Simulation summary

Task: estimate the r²SCAN+rVV10 result for CaAu$_{5}$ (F$\bar{4}$3m).
Answer: net spin moment 0.00 μB/atom

Task: estimate the r²SCAN+rVV10 result for YCuSe$_{2}$ (P2/m).
Answer: net spin moment 0.00 μB/atom

Q: What does r²SCAN+rVV10 give for Th3AsO5 (C2/m)?
A: The net spin moment is 0.00 μB/atom.

Q: What does r²SCAN give for Zr2AlN (P63/mmc)?
A: The net spin moment is 0.00 μB/atom.